Simulation summary

Calculations on the reaction CH3C(C)C* → CH2C(C)C* + H* on Ru(10-15) with optB88-vdW//rev-vdW-DF2 (remark: the same calculation in rev-vdW-DF2 missed its lab check) yield an activation barrier from the adsorbed reactant of 0.68 eV.
Calculations on the reaction HCOOH* → HCOO* + H* on Mo(110) precovered with 10.7 O per nm² (1.12 nm² cell) with optB88-vdW//rev-vdW-DF2 (remark: the same calculation in rev-vdW-DF2 missed its lab check on clean surfaces' barriers; the layer rearranges into a lower form than its reference; the layer has a lower arrangement that the search missed; counts from the reactant's rearranged layer; the top may be too high, as its layer is in a higher form than the reactant's) yield an activation barrier from the adsorbed reactant of 1.02 eV and a reverse activation barrier from the separately adsorbed products of 2.09 eV.